First-principles data

compound & symmetry & system & functional & remark & result \\
\hline
Nb5Ni (010) & Cmmm & 13.2 Å thick & r2SCAN+rVV10 & - & density of states within about 0.2 eV of the Fermi level 1.152 states/eV per atom \\
WReS2Se2 & Cm & - & DFT (LDA) & - & density of states within about 0.2 eV of the Fermi level 0.383 states/eV per atom \\
Ir3Pt (110) & P4/mmm & 7.7 Å thick & DFT-HSE06 & - & density of states within about 0.2 eV of the Fermi level 0.968 states/eV per atom \\
Ti3VC3 (001) & Cmcm & 10.8 Å thick & DFT-r2SCAN & - & density of states within about 0.2 eV of the Fermi level 0.481 states/eV per atom \\
PdNiCu & I4mm & (110) surface, 9.4 Å film & DFT-r2SCAN & - & density of states within about 0.2 eV of the Fermi level 0.915 states/eV per atom; spin polarisation near the Fermi level -67.05 %; largest spin moment on one atom 1.063 μB \\
TiIr2 (100) & Cmmm & 7.7 Å thick & r2SCAN+rVV10 & - & density of states within about 0.2 eV of the Fermi level 0.829 states/eV per atom \\
TaNbMoMn (110) & P4mm & 13.2 Å thick & WC & - & density of states within about 0.2 eV of the Fermi level 0.873 states/eV per atom \\
ScSbSe & P4/nmm & (110) surface, 8.0 Å film & r2SCAN+rVV10 & - & density of states within about 0.2 eV of the Fermi level 0.505 states/eV per atom \\
TaNb9 (110) & P4/mmm & 9.2 Å thick & DFT-PBEsol & - & density of states within about 0.2 eV of the Fermi level 1.282 states/eV per atom \\
AgCu2 & - & (11-20) film, thickness ≈ 8 Å, indexed as {211} in the underlying cubic cell, Al substituted for the outermost Ag & DFT-r2SCAN & - & density of states within about 0.2 eV of the Fermi level 0.356 states/eV per atom \\
LaIr2Ga2 & P4/nmm & - & optB86b-vdW & - & density of states within about 0.2 eV of the Fermi level 0.464 states/eV per atom \\
Co5Pd & P4/mmm & (110) surface, 5.4 Å film & WC & - & density of states within about 0.2 eV of the Fermi level 1.429 states/eV per atom; spin polarisation near the Fermi level -73.26 %; largest spin moment on one atom 1.931 μB \\
TaWMo2 (010) & Immm & 9.0 Å thick & DFT (LDA) & - & density of states within about 0.2 eV of the Fermi level 0.728 states/eV per atom \\
WRh (110) & P4/mmm & 7.7 Å thick & DFT (LDA) & - & density of states within about 0.2 eV of the Fermi level 1.072 states/eV per atom \\
Ca2PtAs2 & - & (001) film, about 10 Å thick (on the ordered crystal's own axes), with Bi for the outermost As & SG4 & - & density of states within about 0.2 eV of the Fermi level 0.454 states/eV per atom \\
TaMoSe4 & Pmma & sheet, 2 layers & vdW-DF2 & - & density of states within about 0.2 eV of the Fermi level 0.621 states/eV per atom \\
ZrInSn2 (110) & P4/mmm & 10.9 Å thick & DFT-PBEsol & - & density of states within about 0.2 eV of the Fermi level 0.567 states/eV per atom \\
Ca2PtPd & Fm-3m & - & DFT (LDA) & - & density of states within about 0.2 eV of the Fermi level 0.246 states/eV per atom; mean Fermi velocity 5.316 10⁵ m/s \\
NiSbO2 (110) & C222_1 & 8.8 Å thick & DFT-PBEsol & - & density of states within about 0.2 eV of the Fermi level 0.181 states/eV per atom; spin polarisation near the Fermi level -78.80 %; largest spin moment on one atom 0.884 μB \\
Cs2BiF6 & Fm-3m & - & HSEsol & doubtful: the average over energy may be far from the value at the Fermi level itself, and can even change the other way & density of states within about 0.2 eV of the Fermi level 0.523 states/eV per atom \\
ZrInTe & I4/mmm & (100) surface, 8.0 Å film & GAM & doubtful & density of states within about 0.2 eV of the Fermi level 0.783 states/eV per atom \\
SrCa2Ga2 (100) & I4/mmm & 14.5 Å thick & vdW-DF & - & density of states within about 0.2 eV of the Fermi level 0.808 states/eV per atom \\
Sc2Ir3Zn & P-3m1 & - & DFT-PBEsol & - & density of states within about 0.2 eV of the Fermi level 0.318 states/eV per atom; shear modulus (Hill average) 78.38 GPa; Young's modulus (Hill average) 207.3 GPa; elastic constant C11 314.5 GPa; elastic constant C12 141.8 GPa; elastic constant C13 128.0 GPa \\
HfTi2N2 & Immm & - & r2SCAN+D3(BJ)-ATM+SOC & - & density of states within about 0.2 eV of the Fermi level 0.389 states/eV per atom \\